First-principles data

[r²SCAN shifted to the HSE06 gap] NaAm(CO3)2 [Pmc21]: refractive index in the long-wavelength limit = 1.72, optical dielectric constant = 2.96, optical constant n at 589 nm = 1.75, Δn(λ → ∞) = 0.148, birefringence (λ = 589 nm) = 0.166, Abbe coefficient = 30
[r²SCAN+rVV10 shifted to the HSE06 gap] BaSCl [Immm]: refractive index in the long-wavelength limit = 1.87, optical dielectric constant = 3.49, optical constant n at 589 nm = 1.91, Δn(λ → ∞) = 0.065, birefringence (λ = 589 nm) = 0.068, Abbe coefficient = 29
[r²SCAN+rVV10 shifted to the HSE06 gap] Cs2TlHCl6 [I4mm]: refractive index in the long-wavelength limit = 1.79, optical dielectric constant = 3.20, optical constant n at 589 nm = 1.84, Δn(λ → ∞) = 0.042, birefringence (λ = 589 nm) = 0.055, Abbe coefficient = 19
[r²SCAN+rVV10 shifted to the HSE06 gap] Cs2Rb3Br3F2 [I4/mmm]: refractive index in the long-wavelength limit = 1.56, optical dielectric constant = 2.44, optical constant n at 589 nm = 1.58, Δn(λ → ∞) = 0.004, birefringence (λ = 589 nm) = 0.005, Abbe coefficient = 40
[r²SCAN+rVV10 shifted to the HSE06 gap] C18H18O [P2_1]: refractive index in the long-wavelength limit = 1.78, optical dielectric constant = 3.16, optical constant n at 589 nm = 1.83, Δn(λ → ∞) = 0.062, birefringence (λ = 589 nm) = 0.081, Abbe coefficient = 18
[r²SCAN+U shifted to the HSE06 gap] UNbO5 [P2221]: refractive index in the long-wavelength limit = 2.17, optical dielectric constant = 4.70, optical constant n at 589 nm = 2.24, Δn(λ → ∞) = 0.140, birefringence (λ = 589 nm) = 0.144, Abbe coefficient = 23
[r²SCAN+rVV10 shifted to the HSE06 gap] Rb2Y2PuS6 [C2/m]: refractive index in the long-wavelength limit = 2.13, optical dielectric constant = 4.53, optical constant n at 589 nm = 2.25, Δn(λ → ∞) = 0.197, birefringence (λ = 589 nm) = 0.292, photon energy at which the direct absorption coefficient reaches 1 μm⁻¹ = 2.28 eV
[r²SCAN shifted to the HSE06 gap] Ta4Rh5Sb5 [I-4]: refractive index in the long-wavelength limit = 3.94, optical dielectric constant = 15.5, optical constant n at 589 nm = 5.04, Δn(λ → ∞) = 0.002, birefringence (λ = 589 nm) = 0.064, photon energy at which the direct absorption coefficient reaches 1 μm⁻¹ = 2.14 eV
[r²SCAN shifted to the HSE06 gap] PuOF [P4/nmm]: refractive index in the long-wavelength limit = 1.93, optical dielectric constant = 3.74, optical constant n at 589 nm = 1.98, Δn(λ → ∞) = 0.069, birefringence (λ = 589 nm) = 0.088, Abbe coefficient = 23
[r²SCAN+rVV10 shifted to the HSE06 gap] Cs3NaTh2S6 [C2/m]: refractive index in the long-wavelength limit = 2.12, optical dielectric constant = 4.49, optical constant n at 589 nm = 2.21, Δn(λ → ∞) = 0.045, birefringence (λ = 589 nm) = 0.058, Abbe coefficient = 17
[r²SCAN+U+rVV10 shifted to the HSE06 gap] NaTlMnBr4 [P2_1/m]: refractive index in the long-wavelength limit = 1.91, optical dielectric constant = 3.65, optical constant n at 589 nm = 1.97, Δn(λ → ∞) = 0.079, birefringence (λ = 589 nm) = 0.091, Abbe coefficient = 22
[r²SCAN+rVV10 shifted to the HSE06 gap] yttrium nitrate [P2_1/c]: refractive index in the long-wavelength limit = 1.69, optical dielectric constant = 2.87, optical constant n at 589 nm = 1.72, Δn(λ → ∞) = 0.125, birefringence (λ = 589 nm) = 0.133, Abbe coefficient = 38